Calculated properties

We ran optB88-vdW//r2SCAN+rVV10 on the reaction Mo(cht)(CO)3 → C10H7MoO3* + H* (by C-H scission, on the surface's metal atoms; Mo(cht)(CO)3 = tricarbonyl(cycloheptatriene)molybdenum) at a full inhibitor layer of pyridine (bound by pyridine → C5H4N* + ½ H2; 4.5 per nm²) on clean (100) surface of TiN (surface cell area 1.78 nm²) (remark: not checked against measurements; a higher saddle may lie on the way) and found that its transition-state energy (relative to the separated reactants) is 2.54 eV and its shift of the transition-state energy by the inhibitor (inhibited less uninhibited surface, each at its best site) is 2.99 eV. When the reaction HfCl4 → HfCl4* (between the inhibitors) at a full inhibitor layer of butyltrihydroxysilane (bound by Si(nBu)(OH)3 → SiC4H11O3* + ½ H2; 5.1 per nm²), less one molecule per cell, on clean ruthenium (0001) surface (surface cell area 1.57 nm²) is calculated with optB88-vdW//r2SCAN+rVV10 (remark: not checked against measurements; the reference layer relaxed to a lower form; the top may be a constrained point on the way into the layer), the transition-state energy (relative to the separated reactants) is 0.34 eV and the activation barrier (from the adsorbed state) is 0.92 eV. We ran r2SCAN+rVV10 on the reaction O-H* + HfCp(OMe)3 → O-Hf(OMe)3* + CpH (HfCp(OMe)3 = (cyclopentadienyl)trimethoxohafnium) at a full inhibitor layer of aniline (bound by aniline + OH* → C6H6N* + H2O; 4.2 per nm²) on amorphous HfO2 with 6.7 OH per nm² (1.19 nm² cell) (remark: not checked against measurements; from a constrained structure, not a true saddle; one patch of a glass that a learned potential made) and found that its transition-state energy (relative to the separated reactants) is 2.99 eV, its activation barrier (from the adsorbed state) is 3.72 eV and its shift of the transition-state energy by the inhibitor (inhibited less uninhibited surface, each at its best site) is 4.65 eV. We ran rev-vdW-DF2//r2SCAN+rVV10 on the reaction Ir(MeCp)(chd) → Ir(chd)* + MeCp* (Ir(MeCp)(chd) = (1,3-cyclohexadiene)(methylcyclopentadienyl)iridium) at a full inhibitor layer of aniline (bound by aniline → C6H6N* + ½ H2; 5.4 per nm²), less one molecule per cell, on clean copper (111) surface (surface cell area 1.48 nm²) (remark: not checked against measurements; a surface atom is drawn up, over an unknown barrier; from a constrained structure, not a true saddle; the inhibitors move aside, over an unknown barrier) and found that its transition-state energy (relative to the separated reactants) is 2.65 eV, its activation barrier (from the adsorbed state) is 3.21 eV and its shift of the transition-state energy by the inhibitor (inhibited less uninhibited surface, each at its best site) is 2.39 eV.